Simulation summary

Task: estimate the r²SCAN+rVV10 with HSE06 band edges result for P4/nmm ZrSiSe(001) on P4mm PbTiO3(100) (remark: this method failed a lab check: a barrier's change between two metals on one substrate).
Answer: electron injection barrier 1.77 eV and hole injection barrier 1.09 eV

Q: What does r²SCAN+rVV10 with HSE06 band edges give for cubic Si(111)/rhombohedral Al₆Ge₅(112̄0)?
A: The valence band step from Al₆Ge₅ to Si is -0.269 eV and the conduction band step from Al₆Ge₅ to Si is 0.0397 eV.